Simulation summary

| Formula | Symmetry | Method | Largest phonon frequency in the Brillouin zone [cm-1] | ⟨ω_ph⟩ [cm-1] | θ_D (from mean phonon frequency) [K] | Largest gap in the vibrational density of states (VDOS) [cm-1] | Vibrational zero-point energy [meV/atom] | Specific heat at constant volume at 298 K [kJ/(kg K)] |
|---|---|---|---|---|---|---|---|---|
| DyAgSn | P63mc | r2SCAN | 171 | 108 | 208 | 0 | 20.1 | 0.188 |